Task: estimate the r2SCAN result for Cu substituting for Si in A15 Mo3Si (Pm-3n) (1 in 8) (remark: doubtful).
Answer: energy of substitution 1.4 eV

Q: What does HSE06 give for Pt<sub>Cu</sub> in CuTi<sub>5</sub> (Cmmm, No. 65) (site fraction 1/6)?
A: The energy of substitution is -2.7 eV.

Q: What does MACE-MPA-0 (machine-learned potential) give for Ba substituting for Ta in TaB2 (P-3m1) (1 in 18)?
A: The energy of substitution is 7.7 eV.

Q: What does PBEsol give for Cd<sub>Cu</sub> in Zn<sub>3</sub>Cu<sub>2</sub>Y (P6/mmm, No. 191) (site fraction 1/12)?
A: The energy of substitution is 0.5 eV.

Q: What does PET-OMat-S (machine-learned potential) give for Co substituting for Ni (next to 12 Ni) in CrNi7 (Fm-3m) (1 in 28)?
A: The energy of substitution is 0.0 eV.

Task: estimate the vdW-DF2 result for Bi substituting for Ta (site 4 of 4) in a sheet of Ta4WSe10 (1 in 8) (remark: doubtful: it includes the strain energy of another functional's geometry).
Answer: energy of substitution 2.5 eV

Task: estimate the r2SCAN+SOC result for Ga<sub>Ge</sub> in TaYGe (P4/nmm, No. 129) (site fraction 1/8).
Answer: energy of substitution 0.7 eV

Q: What does r2SCAN+rVV10 give for Mo<sub>Ru</sub> (next to 4 Al and 4 Ti) in Al<sub>2</sub>IrRu<sub>3</sub>Ti<sub>2</sub> (P4/mmm, No. 123) (site fraction 1/12)?
A: The energy of substitution is 2.4 eV.

Task: estimate the mBEEF result for Sn substituting for Al in NbCo3Ni3Al (Amm2) (1 in 4) (remark: doubtful: it includes the strain energy of another functional's geometry).
Answer: energy of substitution 1.3 eV

Task: estimate the HSE06 result for Nb<sub>Zr</sub> (12-fold site) in Zr<sub>6</sub>SiSb<sub>2</sub> (P31m, No. 157) (site fraction 1/18).
Answer: energy of substitution 0.8 eV

Q: What does PBEsol give for Se<sub>Te</sub> in Sc<sub>3</sub>As<sub>2</sub>Te (P6<sub>3</sub>/mmc, No. 194) (site fraction 1/8)?
A: The energy of substitution is -0.7 eV.

Q: What does r2SCAN give for Sn<sub>Bi</sub> (next to 6 Te) in GeBi<sub>4</sub>STe<sub>6</sub> (P-3m1, No. 164) (site fraction 1/12) (remark: doubtful: it includes the strain energy of another functional's geometry)?
A: The energy of substitution is 0.3 eV.

Task: estimate the r2SCAN result for Si<sub>In</sub> in CrInSr<sub>3</sub>O<sub>6</sub> (R-3c, No. 167) (site fraction 1/4) (remark: not the ground state).
Answer: energy of substitution 0.6 eV

Q: What does MACE-MPA-0 (machine-learned potential) give for As<sub>Se</sub> (site 3 of 3) in PtTaSSe<sub>3</sub> (P3m1, No. 156) (site fraction 1/12) (remark: doubtful: it includes the strain energy of another functional's geometry)?
A: The energy of substitution is 0.4 eV.

Q: What does PBEsol give for Os<sub>Fe</sub> in linzhiite (FeSi<sub>2</sub>) (site fraction 1/8)?
A: The energy of substitution is 1.0 eV.

Q: What does r2SCAN give for a vanadium substitutional on Ni (site 2 of 2) in ScSbNi<sub>2</sub>O<sub>6</sub> (R3, No. 146) (site fraction 1/8)?
A: The energy of substitution is -2.2 eV.

Task: estimate the MACE-MPA-0 (machine-learned potential) result for Zn<sub>Li</sub> in MnLi<sub>2</sub>Br<sub>4</sub> (Cmmm, No. 65) (site fraction 1/8).
Answer: energy of substitution 2.6 eV

Task: estimate the HSE06 result for C substituting for B in NbPtB (Cmcm) (1 in 10).
Answer: energy of substitution 1.8 eV

Task: estimate the vdW-DF-C09 result for As<sub>Se</sub> (next to 1 Nb and 2 Ti) in a sheet of TiNb<sub>2</sub>Se<sub>6</sub> (site fraction 1/18) (remark: doubtful: it includes the strain energy of another functional's geometry).
Answer: energy of substitution 1.3 eV

Q: What does SevenNet-l3i5 (machine-learned potential) give for Ta<sub>Nb</sub> (3-fold site) in CuNb<sub>2</sub>CS<sub>2</sub> (P3m1, No. 156) (site fraction 1/8)?
A: The energy of substitution is 0.0 eV.

Q: What does r2SCAN+SOC give for Zr<sub>W</sub> (site 2 of 3) in CrMoW<sub>3</sub>N<sub>5</sub> (P3m1, No. 156) (site fraction 1/12)?
A: The energy of substitution is -3.9 eV.

Task: estimate the HSE06+D3(BJ) result for Bi<sub>As</sub> in Sb<sub>2</sub>AsS<sub>2</sub> (C2/m, No. 12) (site fraction 1/6).
Answer: energy of substitution 0.3 eV

Q: What does HSE06 give for Pt<sub>Zr</sub> in t-ZrO<sub>2</sub> (site fraction 1/16)?
A: The energy of substitution is 10.3 eV.

Q: What does HSE06 give for Bi<sub>Mg</sub> in InAgMg<sub>2</sub>S<sub>4</sub> (I-42m, No. 121) (site fraction 1/10) (remark: doubtful: it includes the strain energy of another functional's geometry)?
A: The energy of substitution is 4.9 eV.

Task: estimate the PET-MAD-S 1.6 (machine-learned potential) result for Ag<sub>Pd</sub> in PdSrSb (P6<sub>3</sub>/mmc, No. 194) (site fraction 1/12).
Answer: energy of substitution 0.5 eV

Q: What does r2SCAN give for Eu substituting for In (site 2 of 2) in InGa2N2As (P3m1) (1 in 8) (remark: doubtful)?
A: The energy of substitution is -1.7 eV.

Task: estimate the SevenNet-0 (machine-learned potential) result for Zn substituting for Si (4-fold site) in La2Pt4InSi3 (C222) (1 in 9).
Answer: energy of substitution -0.1 eV

Q: What does MACE-MPA-0+D3(BJ) (machine-learned potential) give for Pb substituting for In (site 1 of 2) in In2GaAl3P6 (P3m1) (1 in 6)?
A: The energy of substitution is 1.3 eV.

Task: estimate the PET-MAD-S 1.6 (machine-learned potential) result for Pt<sub>Nb</sub> in 1T-NbS<sub>2</sub> (site fraction 1/9) (remark: doubtful: it includes the strain energy of another functional's geometry).
Answer: energy of substitution 3.1 eV

Task: estimate the MACE-MPA-0 (machine-learned potential) result for Ga<sub>Al</sub> (site 1 of 6) in Al<sub>12</sub>Nb<sub>3</sub>Ta (P2/m, No. 10) (site fraction 1/24).
Answer: energy of substitution 0.1 eV

Task: estimate the LDA result for As<sub>Sb</sub> (3-fold site) in InSb<sub>2</sub>Se<sub>3</sub> (P-3m1, No. 164) (site fraction 1/12) (remark: doubtful: it includes the strain energy of another functional's geometry).
Answer: energy of substitution -0.1 eV

Q: What does HSE06 give for P<sub>N</sub> (site 5 of 8) in ZnN<sub>6</sub> (P1, No. 1) (site fraction 1/24)?
A: The energy of substitution is 0.6 eV.